DFT results

Formula, Symmetry, Functional, Density of states within about 0.2 eV of the Fermi energy [states/eV per atom]
monoclinic ZrTiV₂N₂, Pm, WC, 0.557